DFT results

| Compound | System | Functional | Shortest bond from adsorbate C to surface Rh [Å] |
|---|---|---|---|
| atomic C adsorbed on Rh(111) precovered with 5.0 CH3C per nm² | 1.01 nm² cell | rev-vdW-DF2 | 1.87 |